Computed values

According to r²SCAN, hexagonal AlNi2Si (P6_3/mmc, #194) has a mean atomic volume of 12 A^3/atom.

According to DD-RSH-CAM with spin-orbit coupling, tetragonal CdSiN2 (I-42d, #122) has an offset of the lowest direct gap above the band gap calculated with DD-RSH-CAM of 0.62 eV.

At the HSE06 level, rhombohedral Pb2Rb2O3 (R32, #155) shows a calculated E_gap of 2.4 eV.

According to r²SCAN+rVV10, tetragonal AlReSi (P4/nmm, #129) (remark: or more) has a hole effective mass in the heaviest direction of 50 m_e.

At the PBEsol level, tetragonal Ga6CdHgAc2 (P-4m2, #115) shows a total DOS at the Fermi energy of 0.20 per eV per atom.

At the rev-vdW-DF2 level, AuICl2 (C2/m) shows a mean atomic volume of 30 A^3/atom.

At the a learned potential, quasi-harmonic to first order, on a structure that the potential relaxed and DFT didn't level, cubic Pd7Yb4Ge6 (Im-3m, #229) shows an α_L (directional avg., 300 K, ML potential) of 13.2 ppm/°C, an average coefficient of linear thermal expansion between 300 and 1000 K from a machine-learned interatomic potential of 13.5 ppm/°C, a thermodynamic Grüneisen parameter at 300 K computed with a machine-learned interatomic potential of 1.87, a thermal pressure coefficient αK_T at 300 K (MLIP) of 4.28 MPa/K, a linear thermal expansion coefficient along the a axis at 300 K from a machine-learning potential of 13.2 ppm/°C and a b-axis CTE at 300 K (ML potential) of 13.2 ppm/°C.

According to HSE06+D3, rhombohedral WTe2 (R3m, #160) has a static dielectric constant ε_0 of 16.

According to r²SCAN, rhombohedral AlBe3N3 (R3m, #160) has a crystallographic density D_x of 2.90 g/cm³, an E_compound − E_competing phases of 86 meV/atom and an energy of cohesion of 5.44 eV/atom.

At the r²SCAN, of the electrons alone, at long wavelengths level, 3R-ScCuO2 shows a RI of 2.350 and a n_max − n_min of 0.188.

According to HSE06, rhombohedral MoMgPb2O6 (R3, #146) has a calculated direct band gap of 3.18 eV.

According to Boltzmann equation in PET-OMat, on a structure that the potential relaxed and DFT didn't, rhombohedral CeLiPO (R-3m, #166) (temperature: 300) has a coherence (tunnelling) conductivity normalised to total κ_L at 300 K (BTE, MLIP force constants) of 3 %, a fractional four-phonon scattering rate Γ_4/Γ_tot of heat-carrying phonons at 300 K from the Boltzmann transport equation (BTE) using an ML interatomic potential of 5 % and a thermal-conductivity-weighted median phonon mean free path at 300 K from the BTE with a machine-learning interatomic potential of 44.0 nm.

According to r²SCAN+rVV10, tetragonal ZrLu2Sb2 (P4/nmm, #129) has a largest principal plasma frequency of 3.25 eV and an intermediate-to-minimum plasma frequency ratio of 4.6.

According to PBE, hexagonal TiZr2Hf (P-6m2, #187) has a total magnetic moment per atom of 0.0 Bohr magnetons per atom.

At the linear response in PBEsol level, hexagonal AuSrSb (P-6m2, #187) shows an electron-phonon interaction constant λ of 0.26.

According to PBEsol, rhombohedral Li4O2F3 (R-3m, #166) has a calculated E_gap of 0.0 eV.

According to r²SCAN, orthorhombic MgBaF4 (Cmc2_1, #36) has a highest piezoelectric coupling k² for thickness-longitudinal vibration of 5.5 %, a maximum longitudinal piezoelectric strain coefficient of 9.0 pC/N, a highest longitudinal piezoelectric stress constant of 0.66 C/m², a largest thin-film transverse piezoelectric coefficient e31,f of 0.82 C/m², a maximum longitudinal piezoelectric voltage coefficient of 113.1 mV m/N and a largest ratio of the squared effective piezoelectric coefficient e31,f to the absolute permittivity of 5.7 GPa.

At the r²SCAN level, Y2Pa2CH3 (P3m1) shows a total magnetic moment per atom of 0.1 Bohr magnetons per atom.

According to r²SCAN, tetragonal Ga3V3Ti2 (I4/m, #87) has an enthalpy of formation of -0.4 eV/atom.

At the r²SCAN+rVV10 level, cubic SnRb2I6 (Fm-3m, #225) shows a calculated Kane parameter E_p for the transition across the lowest direct bandgap of 0.00 eV.

According to r²SCAN+rVV10, tetragonal AcTeBr (P4/nmm, #129) has a mean atomic volume of 33 A^3/atom.

At the PBEsol, at 300 K with vibrations level, tetragonal RhThSi3 (I4mm, #107) shows a vibrationally corrected PBEsol equilibrium volume at 300 K of 17.37 A^3/atom.

At the at 0 K, r²SCAN level, LiAlTiO4 (P4122) shows a maximum r_ij^S of 0.34 pm/V, a n³r^S in the optimum orientation of 2.6 pm/V and a maximum ratio of clamped n³r to the dielectric constant in the field direction of 0.15 pm/V.

According to HSE06, rhombohedral CaSb2S4 (R-3m, #166) has a calculated direct band gap of 1.65 eV.